First-principles data

When the reaction [C4H9S]* + MoCl5 → Cl* + [C4H9S]MoCl4 at a full inhibitor layer of butanethiol (bound by BuSH → C4H9S* + H*; 0.8 per nm²) on HfO2 (amorphous, bare surface) (1.19 nm² cell, gas at 10 Pa) is calculated with transition-state theory on r2SCAN+rVV10 (remark: not checked against measurements; one patch of a glass that a learned potential made; with estimated vibrations), the log10 of the rate constant of desorption of the gaseous product in s⁻¹ (400 °C) is 10.7 and the log10 of the reaction probability per collision (400 °C) is 0.0.